| compound | space group | system | functional | elastic shear modulus [GPa] | E [GPa] |
|---|---|---|---|---|---|
| ThSi | Pnma | - | DFT (r2SCAN) | 38 | 101 |
| AlGa₃N₄ | Pmn2₁ | - | DFT (r2SCAN) | 118 | 297 |
| Sn₃Mn₂O₈ | C2/m | - | r2SCAN+U | 44 | 119 |
| LiBO2 | P21/c | - | DFT (r2SCAN) | 37 | 92 |
| Ca2P2Se6 | P21/c | - | DFT (r2SCAN) | 18 | 45 |
| Sc₅Te₃ | P6₃/mcm | - | DFT (r2SCAN) | 30 | 80 |
| Nb₃ZrC₄ | R3̄m | - | DFT (r2SCAN) | 205 | 498 |
| RhSmGe₃ | I4mm | - | DFT (r2SCAN) | 45 | 119 |
| Pb₆CaSr | P4/mmm | - | DFT (r2SCAN) | 20 | 52 |
| La₂C₂F | C2/c | - | r2SCAN+rVV10 | 26 | 68 |
| CdKGeAs₂ | P1̄ | - | r2SCAN+rVV10 | 18 | 46 |
| kotoite-type trimagnesium diborate | - | - | r2SCAN+rVV10 | 88 | 218 |
| BiGa₈As₇ | F4̄3m | - | DFT (r2SCAN) | 43.3 | 107 |
| NbRuBe4 | F-43m | - | DFT (r2SCAN) | 144 | 347 |
| MgCdO2 | I41/amd | - | DFT (r2SCAN) | 76 | 196 |
| CoMn | Pm3̄m | - | DFT (r2SCAN) | 119 | 300 |
| NaK₂Cl₃ | P3̄m1 | - | r2SCAN+rVV10 | 12 | 31 |
| Sr2Cu4Zn5 | Fmmm | - | DFT (r2SCAN) | 22.4 | 59.8 |
| Cs₂SiS₃ | C2/m | - | DFT (r2SCAN) | 7 | 19 |
| BaCsPS₄ | Pnma | - | DFT (r2SCAN) | 10 | 27 |
| LaFeSi | P4/nmm | no spin | DFT (r2SCAN) | 36.6 | 90.2 |
| La3Si2 | P4/mbm | - | DFT (r2SCAN) | 31 | 80 |
| Ti8C5 | R-3m | - | DFT (r2SCAN) | 122 | 299 |
| Fe15O16 | P-1 | - | r2SCAN+U | 65 | 171 |
| Ti3MoC4 | R-3m | - | DFT (r2SCAN) | 209 | 504 |
| Pd₃Ge | I4/mcm | - | DFT (r2SCAN) | 48 | 130 |
| sodium iodate | Pnma | - | DFT (r2SCAN) | 21 | 52 |
| CdMg₂O₃ | P3̄m1 | - | DFT (r2SCAN) | 90 | 227 |
| colquiriite-type CrCaLiF₆ | - | - | r2SCAN+U | 34 | 88 |
| La6OsO12 | R-3 | - | DFT (r2SCAN) | 52 | 138 |
| SrC₄H₄O₆·H₂O | P2₁ | - | r2SCAN+rVV10 | 18 | 45 |
| antiperovskite AlTi₃N | - | - | DFT (r2SCAN) | 28 | 81 |